Simulation summary

Q: What does GGA-PBEsol give for Al3PSb2 (space group I-4m2)?
A: The hole eff. mass (directional harmonic avg.) is 0.209 mₑ.